{"formula": "polar orthorhombic (Pca21) Hf0.5Zr0.5O2 with Mg on 6.25% of the cation sites and compensating vacancies on 3.12% of the O sites", "case": "(111) film with εxx = εyy = -2% in the film plane, one Hf15Zr15Mg2O62 SQS supercell, all polar units switched together via the tetragonal phase", "xc": "DFT-LDA", "remark": "the same calculation in r2SCAN+rVV10 missed its lab check; the tetragonal structure is distorted; real films switch at far lower fields", "forward-switching intrinsic Ec, from the steepest gradient of the energy–polarization path [MV/cm]": 8.5, "intrinsic coercive field from max. dE/dP along the path, backward switching [MV/cm]": 7.0}
{"formula": "subsurface H_i in Ru(10-11)", "case": "H coverage 10.6 atoms/nm² (7 per cell), most weakly bound atom at its most stable subsurface site within 2.15 Å of the surface, the rest staying adsorbed", "xc": "rev-vdW-DF2", "remark": "this method missed its lab check on pure metals", "ΔE relative to on-surface H [eV]": 1.05}
{"formula": "beta-Si3N4", "sg": "P63/m", "case": "Mg on Si's site next to P on Si's site, charge +1, spin 1, about C1 symmetry", "xc": "r2SCAN on HSE06 geometries", "net unpaired spin on all magnesium atoms combined [electrons]": 0.00, "net unpaired spin on all nitrogen atoms combined [electrons]": 2.03, "net unpaired spin on all phosphorus atoms combined [electrons]": 0.00, "net unpaired spin on all silicon atoms combined [electrons]": -0.03}
{"formula": "tantalum(IV) carbide", "sg": "Fm-3m", "case": "Fe_Ta defect", "xc": "RPBE on r2SCAN geometries", "remark": "not checked against measurements", "defect formation energy of dissolved Fe, chemical potentials fixed by bulk Fe and bulk Ta [eV]": 2.81}
{"formula": "OH on Mo(110) with 1.8 preadsorbed CH2CHCHCH2 per nm²", "case": "A = 1.12 nm²", "xc": "optB88-vdW//rev-vdW-DF2", "remark": "the same calculation in rev-vdW-DF2 missed its lab check on clean surfaces; the layer has a lower arrangement that the search missed", "formation energy relative to H2O(g) and H2(g) [eV]": -1.36, "adsorption energy difference from the bare surface (positive if weaker) [eV]": 0.11}
{"formula": "aqueous Hf(OH)3-OHf(OH)3 + OH⁻ reaction (Hf–O cleavage, HfO2 cluster model)", "case": "hydrolysis reaction, 6 additional explicit waters, etchant concentration 1 mol/L", "xc": "PBE0-D3(BJ)/SMD//B3LYP-D4", "remark": "this method missed its lab check; the change with temperature is unreliable; the metal has fewer neighbors than in many solids, so may react far more easily than its film; the metal may hold too few waters; ωB97M-V's barriers on metals are below measured ones; forms with a further bridge, which can be much lower, were left out", "common logarithm of the transition-state theory (TST) rate per bond per second in 1 molar etchant at 80 °C": 5.4}
{"formula": "Re_4 cluster supported on a MoTe2 monolayer", "case": "lowest-energy isomer identified, without surface reaction", "xc": "DFT (PBEsol)", "remark": "the same calculation in r2SCAN+rVV10 missed its lab check; rests on an intact structure that is metastable against reacting with the surface", "energy per atom relative to the bulk metal [eV]": 3.77, "mean adsorption energy per atom relative to free atoms (positive = exothermic) [eV]": 5.02, "fragmentation energy, N → 2 + 2 atoms, both fragments adsorbed [eV]": 5.55}
{"formula": "surface reaction Al(C2H5)2* + RuCl2(CO)3* ⟶ Al(C2H5)2Cl* + RuCl(CO)3* on the Al/Ru-terminated RuAl(110) slab", "xc": "rev-vdW-DF2", "remark": "this method puts whole depositions too far uphill", "ΔE_rxn (species adsorbed separately) [eV]": -0.89}